Calculated properties

[r2SCAN+rVV10] vacuum-separated ZrO2 (101) slab containing 6 cation planes and constructed from the tetragonal structure (space group P42/nmc), indexed on a 3.6 × 3.6 × 5.2 Å cell, with 2 H2O taken up on each face, doped with 1 La for Zr and 1 interstitial H per 45 Å² cell, dopants in the second cation layer (remark: this method missed its lab check): ΔE_seg referenced to the film's central layers (negative if exothermic) = -0.459 eV per La